Calculated properties

| crystal | space group | case | method | remark | result |
|---|---|---|---|---|---|
| LaFeSi2 | Cmcm | As_Si defect (5-fold site), 1 in 16 | DFT-r2SCAN | - | unit cell dimension a 4.158 Å; cell parameter along the b axis 17.25 Å; c-axis lattice parameter 4.037 Å; mean distance between the dopant and its 5 nearest neighbours 2.391 Å; per-atom volume change ΔV/V0 0.362 % |
| PtCoO2 | R-3m | Ag substituting for Pt, 1 in 7 | WC | doubtful: it includes the strain energy of another functional's geometry | substitutional energy 0.8 eV |
| Ga3AlAs2Sb2 | Pm | In_Ga defect (site 3 of 3), 1 in 12 | DFT (LDA) | doubtful: it includes the strain energy of another functional's geometry | substitutional energy 0.4 eV |
| Fe2CoPt5Ni2 | P2/m | - | DFT-r2SCAN | - | mean density of states in a window of roughly ±0.4 eV centred on EF 0.736 states/eV per atom; spin polarisation in the vicinity of the Fermi level -59.11 %; maximum spin magnetic moment on a single atom 3.360 μ_B |